Computed values

6H-perovskite Ru2ZnBa3O9 was studied in r2SCAN meta-GGA, where its magnitude of e²qQ/h at the Ru site equals 6.63 MHz and its highest ν_NQR(Ru) equals 1.99 MHz.